Formula; System; Theory; Remark; Stable charge with the Fermi level at the VBM of In0.5Ga0.5As [e]; Stable charge with the Fermi level at the CBM of In0.5Ga0.5As [e]
O-decorated V_As near the interface between Al2O3 and cation-terminated In0.5Ga0.5As(001); 2.0 Å into the In0.5Ga0.5As from interface 1, the upper cation-terminated (001) face of In0.5Ga0.5As against Al2O3; TASK; "one site in one model; shallow levels aren't counted; includes a wider rearrangement of the stack"; 1; -1